Pb2MgSSe2 [Imm2], -0.75% uniaxial strain along [100]
functional: optB88-vdW
computed E_g: 0.71 eV